Calculated properties

We ran HSE06-D3//r2SCAN+rVV10 on trimethylsiloxy-functionalized α-cristobalite SiO2(101) (2.4 OSiMe3 and 2.4 OH per nm²) with adsorbed NH2 (coverage 0.61 per nm², reacted: its N on 1 Si, CH3 came loose from the slab, and in the surface 1 Si-C bond opened) (remark: not checked against measurements; one of several forms of this termination; other products may be lower) and found that its reactive adsorption energy from the gas (negative if exothermic) is -0.88 eV. When H2S adsorbed on hydroxylated monoclinic HfO2(-111), with 2.3 terminal OH, 2.3 bridging OH and 2.3 H2O per nm² (coverage 0.76 per nm², reacted: split into SH (on Hf) and H (on O), 1 S-H bond opened) is calculated with HSE06-D3//r2SCAN+rVV10 (remark: not checked against measurements; other products may be lower), the reactive adsorption energy from the gas (negative if exothermic) is -0.91 eV. We ran rev-vdW-DF2//r2SCAN+rVV10 on SiCl2 on the Si(100)-(2×1):Cl surface, one Cl on every dimer atom (coverage 0.85 per nm², reacted: SiCl3 (with Cl from the surface, on Si)) (remark: not checked against measurements; other products may be lower) and found that its reactive adsorption energy from the gas (negative if exothermic) is -1.31 eV.